r2SCAN meta-GGA predicts that the Cu-P complex formed by replacing two Mo atoms with one Cu and one P in Mo (#229) (108 atoms in the defect-free supercell) (remark: not checked against measurements; may not be converged with the k-mesh; only an order of magnitude, with no vibrational entropy) has a base-10 logarithm of the mass-action constant for pair formation at 100 °C (dilute solution, concentrations per host atom) of 2.7 and a base-10 logarithm of the mass-action constant for pair formation at 400 °C (dilute solution, concentrations per host atom) of 1.9.